Task: estimate the PET-MAD-S 1.6 (machine-learned potential) result for the (100) face of AuRbSe (Cmcm, No. 63) (13.5 Å film).
Answer: surface energy 0.2 J/m²

Task: estimate the PET-MAD-S 1.6 (machine-learned potential) result for the (010) surface of LaRh2Zn5 (Immm) (11.2 Å film).
Answer: surface energy 1.1 J/m²

Measurements on Al (Fm-3m) find a mean surface energy of 1.1 J/m² (300 K, approximate).
Q: What does BLYP give for the (10-11) face of hcp Al (P63/mmc, No. 194) (6.5 Å film) (remark: doubtful: it includes the strain energy of another functional's geometry)?
A: The surface energy is 0.3 J/m².

Task: estimate the DFT-LDA result for the (001) face of Al12Si (Im-3, No. 204) (7.6 Å film) (remark: doubtful: it includes the strain energy of another functional's geometry).
Answer: surface energy 1.0 J/m²